We ran HSE06+D3(BJ)//r²SCAN+rVV10 on a 6-atom W cluster on bare Si(100), with buckled dimers (p(2×2)) (lowest form found, unreacted with the surface) (remark: the same calculation in r2SCAN+rVV10 missed its lab check; an atom lies within the surface; rests on an intact structure that is metastable against reacting with the surface; the program warned about an electronic state) and found that its binding energy per atom against free atoms (positive if bound) is 6.47 eV and its energy to split into adsorbed clusters of 4 and 2 atoms is 1.76 eV.
When a cluster of 5 Ni atoms on a MoS2 monolayer (lowest form found, unreacted with the surface) is calculated with rev-vdW-DF2 (remark: the same calculation in r2SCAN+rVV10 missed its lab check; the program warned about an electronic state), the binding energy per atom against free atoms (positive if bound) is 3.54 eV.